Computed values

With PBE, we obtain for SnGe2SiO8 in No. 5 a hole effective mass (harmonic mean over directions) of 3.172 m0.